DFT results

Q: What does HSE06 give for Al_Zr-H_i in baddeleyite (ZrO2) (remark: shallow levels aren't counted)?
A: The minimum stable defect charge q is -2 e.